tetragonal Ti2CN [I4_1/amd], vacancy-mediated migration of Na, atomically ordered alloy, impurity substituting for titanium and paired with a vacant titanium site | r2SCAN | Bader charge of Na (at the transition state) 0.79 e | magnetic moment of Na (at the transition state) 0 μB | relaxation volume (at the transition state) 7.5 Å³ | shortest Na-N distance (at the transition state) 2.14 Å | shortest Na-C distance (at the transition state) 2.18 Å | shortest Na-Ti distance (at the transition state) 2.38 Å
Ti3SiC2 [P63/mmc], Na migration by the interstitial mechanism | r2SCAN | Bader charge of Na (in the lowest state) 0.69 e | magnetic moment of Na (in the lowest state) 0.08 μB | relaxation volume (in the lowest state) 17.1 Å³ | shortest Na-Ti distance (in the lowest state) 2.77 Å | shortest Na-Si distance (in the lowest state) 2.97 Å | shortest Na-C distance (in the lowest state) 3.55 Å